Simulation summary

## SiMgOx glass (Si:Mg = 60:40)
a learned potential results
density (d): 2.514 g/cm^3
number density: 75.44 atoms/nm³
average cation coordination number: 4.279

## amorphous Si75Zr25 oxide
r²SCAN+rVV10 results
remark: a learned potential made the glass
mass per unit volume: 2.846 g/cm^3
modulus of elasticity in tension: 66.8 GPa
average cation coordination number: 4.34
mean nearest-neighbour bond distance: 1.750 Å
ΔE_form: -3.10 eV per atom

## SiTiAlZnOx glass (Si:Ti:Al:Zn = 53:22:14:11)
r2SCAN results
remark: a learned potential made the glass
low-frequency dielectric constant: 7.45

## aluminum lanthanum oxide glass (La/(Al+La) = 0.38)
r²SCAN+rVV10 results
remark: a learned potential made the glass
mass per unit volume: 4.578 g/cm^3
modulus of elasticity in tension: 101 GPa
average cation coordination number: 5.33
mean nearest-neighbour bond distance: 2.149 Å
ΔE_form: -3.46 eV per atom